V4AlC3 MAX phase (10-10) / the study of adsorption in HSE06 (starting from r2SCAN's structures) / DFT-HSE06 adsorption energy of atomic oxygen -1.74 eV
Au5 Hf1 Y1 (001) (P4/nmm, #129) / the study of adsorption in HSE06 (starting from r2SCAN's structures) / DFT-HSE06 adsorption energy of atomic oxygen 2.84 eV
C2 Ta1 Ti1 (10-14) (R-3m, #166) / the study of adsorption in HSE06 (starting from r2SCAN's structures) / DFT-HSE06 adsorption energy of atomic oxygen 0.69 eV
In7 P8 Tl1 (010) (Fmm2, #42) / the study of adsorption in HSE06 (starting from r2SCAN+rVV10's structures) (remark: on one of two sides that nearly tie) / DFT-HSE06 adsorption energy of atomic oxygen 0.99 eV / DFT-HSE06 adsorption energy of atomic sulfur -0.05 eV / HSE06 adsorption energy of O relative to that of S 1.04 eV
Cd2 Ge1 N4 Sn1 (010) (Pmn2_1, #31) / the study of adsorption in HSE06 (starting from r2SCAN+rVV10's structures) / DFT-HSE06 adsorption energy of atomic oxygen 2.34 eV / DFT-HSE06 adsorption energy of atomic sulfur -0.09 eV / HSE06 adsorption energy of O relative to that of S 2.43 eV
Ba2 C9 Sr4 (001) (C2/m, #12) / the study of adsorption in HSE06 (starting from r2SCAN's structures) / DFT-HSE06 adsorption energy of atomic oxygen -0.34 eV
C4 Hg2 Ta3 Zr2 (0001) (P-3m1, #164) / the study of adsorption in HSE06 (starting from r2SCAN's structures) / DFT-HSE06 adsorption energy of atomic oxygen 2.11 eV
Ag1 Nb3 (001) (C2/m, #12) / the study of adsorption in HSE06 (starting from r2SCAN's structures) (remark: on one of two sides that nearly tie) / DFT-HSE06 adsorption energy of atomic oxygen 2.24 eV
Ti2Ag3C (P-3m1), (0001) surface / the study of adsorption in HSE06 (starting from r2SCAN's structures) (remark: on one of two sides that nearly tie) / DFT-HSE06 adsorption energy of atomic oxygen 2.67 eV
Au1 Ba2 Bi1 (111) (Fm-3m, #225), slab: large / the study of adsorption in HSE06 (starting from r2SCAN+rVV10's structures) / DFT-HSE06 adsorption energy of atomic oxygen 0.56 eV / DFT-HSE06 adsorption energy of atomic sulfur -1.66 eV / HSE06 adsorption energy of O relative to that of S 2.22 eV
Au5 Cu7 (001) (C2/m, #12) / the study of adsorption in HSE06 (starting from r2SCAN's structures) / DFT-HSE06 adsorption energy of atomic oxygen 2.05 eV / adsorption energy E_ads of OH calculated with the HSE06 hybrid functional 0.69 eV / HSE06 adsorption energy of O relative to that of OH 1.37 eV
Ge1 Sn2 Y1 (010) (Cmcm, #63) / the study of adsorption in HSE06 (starting from r2SCAN's structures) / DFT-HSE06 adsorption energy of atomic oxygen 0.89 eV
Hg1 Pd1 Te18 Zn17 (010) (Pmn2_1, #31) / the study of adsorption in HSE06 (starting from r2SCAN's structures) / DFT-HSE06 adsorption energy of atomic oxygen 2.18 eV / DFT-HSE06 adsorption energy of atomic sulfur 0.63 eV / HSE06 adsorption energy of O relative to that of S 1.55 eV
silver zinc tin sulfide (010) (Pc, #7) / the study of adsorption in HSE06 (starting from r2SCAN+rVV10's structures) / DFT-HSE06 adsorption energy of atomic oxygen 2.43 eV / DFT-HSE06 adsorption energy of atomic sulfur 1.07 eV / HSE06 adsorption energy of O relative to that of S 1.37 eV
Ba2 C3 (001) (C2/m, #12), slab: large / the study of adsorption in HSE06 (starting from r2SCAN's structures) / DFT-HSE06 adsorption energy of atomic oxygen 0.17 eV / DFT-HSE06 adsorption energy of atomic sulfur -1.67 eV / HSE06 adsorption energy of O relative to that of S 1.84 eV
Au2 C2 Ti3 (0001) (R-3m, #166) / the study of adsorption in HSE06 (starting from r2SCAN's structures) / DFT-HSE06 adsorption energy of atomic oxygen 3.01 eV
Co1 Ni1 O2 (10-14) (R-3m, #166) / the study of adsorption in HSE06 (starting from r2SCAN's structures) / DFT-HSE06 adsorption energy of atomic oxygen 3.18 eV
Sc2Ta3Hg2C4 (P63/mmc), (0001) surface / the study of adsorption in HSE06 (starting from r2SCAN's structures) / DFT-HSE06 adsorption energy of atomic oxygen 1.91 eV
In2 Mg1 N4 Sn1 (010) (Pmn2_1, #31) / the study of adsorption in HSE06 (starting from r2SCAN+rVV10's structures) / DFT-HSE06 adsorption energy of atomic oxygen 2.10 eV / DFT-HSE06 adsorption energy of atomic sulfur -0.45 eV / HSE06 adsorption energy of O relative to that of S 2.55 eV
In2 N4 Sn1 Zn1 (110) (Pmn2_1, #31) / the study of adsorption in HSE06 (starting from r2SCAN+rVV10's structures) / DFT-HSE06 adsorption energy of atomic oxygen 2.40 eV
AlSi2C2N (Pmn21), (010) surface / the study of adsorption in HSE06 (starting from r2SCAN's structures) / DFT-HSE06 adsorption energy of atomic oxygen 1.93 eV / DFT-HSE06 adsorption energy of atomic sulfur -0.25 eV / HSE06 adsorption energy of O relative to that of S 2.18 eV
Hf2 Lu5 Mg1 N8 (001) (C2/m, #12) / the study of adsorption in HSE06 (starting from r2SCAN's structures) / DFT-HSE06 adsorption energy of atomic oxygen -0.20 eV
Pd1 Pt2 Y1 (111) (P4/mmm, #123) / the study of adsorption in HSE06 (starting from r2SCAN's structures) / DFT-HSE06 adsorption energy of atomic oxygen 0.63 eV
BaPo (Fm-3m), (100) surface / the study of adsorption in HSE06 (starting from r2SCAN+rVV10's structures) / DFT-HSE06 adsorption energy of atomic oxygen 1.57 eV / DFT-HSE06 adsorption energy of atomic sulfur 0.34 eV / HSE06 adsorption energy of O relative to that of S 1.22 eV
ordered AlSb0.75As0.25 (100) (P-43m, #215) / the study of adsorption in HSE06 (starting from r2SCAN+rVV10's structures) / DFT-HSE06 adsorption energy of atomic oxygen -2.19 eV / DFT-HSE06 adsorption energy of atomic sulfur -2.08 eV / HSE06 adsorption energy of O relative to that of S -0.11 eV